Within r2SCAN+rVV10, a short-circuited Ta(110)/Hf₀.₅Zr₀.₅O₂(001)/Ta(110) capacitor with a polar Pca2_1 film (8 cation planes thick, ordered alloy, bcc Ta strained to fit the film, abrupt single-domain model, polarization counted from cubic fluorite, polarized from bottom to top, with one O moved from the film's outermost layer into the electrode at the top interface, one per 79 Å², neutral cell) (remark: not checked against measurements) is found to have a minimum vacancy–zirconium separation after structural relaxation of 2.10 Å, a minimum vacancy–tantalum separation after structural relaxation of 2.16 Å, a minimum vacancy–oxygen separation after structural relaxation of 2.06 Å, a minimum vacancy–hafnium separation after structural relaxation of 2.13 Å and a distance from the moved O to the nearest Ta after relaxation of 2.07 Å.